We ran HISS on a defect pair of a phosphorus dopant on a carbon site and an interstitial hydrogen atom in 4H-silicon carbide (P63mc) (quasi-cubic (k) C site, total magnetic moment 1 μB for q = +1 and 0 μB for q = 0, metastable configuration for q = +1) (remark: one charge is never the lowest (negative U); this method missed its lab check) and found that its donor level (+1/0) above Ev is 0.63 eV and its donor level (+1/0) below Ec is 3.05 eV.

When a defect pair of a carbon dopant on an oxygen site and a calcium dopant on an aluminum site in α-aluminum oxide (R-3c) (global-minimum configuration found for each charge state) is calculated with r2SCAN (remark: the pair may not be bound; not checked against measurements), the double acceptor level (-1/-2) above Ev is 3.95 eV, the pressure coefficient of the (-1/-2) charge transition level with respect to the valence band edge is 17 meV/GPa and the pressure coefficient of the energy separation from the (-1/-2) level up to the CBM is 33 meV/GPa.

When a scandium dopant on an aluminum site in monoclinic Al7BN8 (Cm) (chemically ordered alloy, 4b site, 4 N neighbors, mean bond length 1.90 Å) is calculated with r2SCAN with HSE06 band edges (remark: less sure for a partly filled d or f shell; the host's gap may be too narrow), the transition level (+2/0) above Ev is 0.66 eV, the transition level (+2/0) below Ec is 4.43 eV, the acceptor level (0/-1) above Ev is 4.52 eV and the acceptor level (0/-1) below Ec is 0.57 eV.

When Au on Ca's site in CaF2 (Fm-3m) is calculated with r2SCAN with HSE06 band edges (remark: spin-orbit coupling matters here, and is left out; less sure for a partly filled d or f shell; a charge may not be stable; an unsure finite-size correction; the carriers may be the host's own; the host's gap may be too narrow; this method missed its lab check), the triple donor level (+3/+2) above Ev is 0.15 eV and the triple donor level (+3/+2) below Ec is 9.30 eV.

We ran HISS on a phosphorus dopant on a germanium site in α-quartz germania (spin state with total moment 1 μB for defect charge 0 and 0 μB for defect charge -1) (remark: one charge is never the lowest (negative U); this method missed its lab check) and found that its acceptor level (0/-1) above Ev is 5.08 eV and its acceptor level (0/-1) below Ec is 1.84 eV.

We ran r2SCAN+rVV10 with HSE06 band edges on an interstitial oxygen atom in cadmium telluride (remark: a lower state may be missing; spin-orbit coupling matters here, and is left out) and found that its transition level (0/-2) above Ev is 1.18 eV and its transition level (0/-2) below Ec is 0.39 eV.

When a tellurium dopant on an oxygen site in zinc(II) oxide (spin state with total moment 0 μB for defect charge +2 and 1 μB for defect charge +1) is calculated with HISS (remark: this method missed its lab check), the double donor level (+2/+1) above Ev is 1.25 eV and the double donor level (+2/+1) below Ec is 2.22 eV.

We ran r2SCAN on a defect pair of a carbon dopant on a nitrogen site and the nitrogen vacancy in beta-silicon nitride (P63/m) (at N sites with 3 Si neighbors (average 1.73 Å) and 3 Si neighbors (average 1.74 Å), spin moment 1 μB in the -1 charge state and 0 μB in the -2 charge state, with the -2 charge state in a metastable structure) (remark: the pair isn't bound at some charges; this method missed its lab check) and found that its double acceptor level (-1/-2) above Ev is 3.33 eV and its double acceptor level (-1/-2) below Ec is 1.66 eV.